| formula | space group | theory | result |
|---|---|---|---|
| FeRhIr2 intermetallic | #123 | r²SCAN | absolute value of the spin moment μS at the Fe site (SOC included) 2.99 μB; absolute value of the spin moment μS at the Rh site (SOC included) 0.29 μB |
| RbCr(C2O4)2·2H2O | #12 | r²SCAN+U | me* (DOS) 6.6 mₑ; Nc at room temperature 4.3e+20 per cm³; ΔE to next CB (same spin) 0.03 eV; energy distance to the bottom of the conduction band of opposite spin 0.05 eV; effective mass of a hole (m*h) 6.5 mₑ; mh* (DOS) 6.6 mₑ |
| niobium iron germanide (NbFeGe) | #62 | r²SCAN | electron occupation of the 4d subshell per niobium atom 4.4; niobium 4d band centre (filled states only, Fermi level at zero) -2.65 eV; electron occupation of the 3d subshell per iron atom 6.7; iron 3d band centre (filled states only, Fermi level at zero) -2.93 eV; electron occupation of the 4s subshell per germanium atom 1.3; germanium 4s band centre (filled states only, Fermi level at zero) -10.02 eV |
| CdRh2S4 | Fd-3m | r²SCAN | principal EFG component Vzz at the Cd site 0.00 ×10²¹ V/m²; principal EFG component Vzz at the Rh site -3.60 ×10²¹ V/m²; electric field gradient asymmetry η at the rhodium nucleus 0.00; principal EFG component Vzz at the S site 0.27 ×10²¹ V/m²; electric field gradient asymmetry η at the sulfur nucleus 0.00; modulus of the sulfur nuclear quadrupole coupling e²Qq/h 0.455 MHz |